With r²SCAN ΔSCF on r²SCAN+rVV10 geometries, we obtain for a surface F atom (bonded to 2 Hf; 3.1 Å below the adsorbate-free surface's top heavy atom) beside intact adsorbed AlCl3 on fluorinated (-111) facet of m-HfO2 (θ_F = 18.3 nm⁻²) (coverage 0.76 × 10¹⁴ cm⁻²) (remark: its lab check passed, but had no case like this; the surface is metastable, as it has a lower form; a bond of the surface opens) an EB(F 1s) (adsorbate-free surface E_vac = 0, calibrated to one experimental line) of 693.31 eV.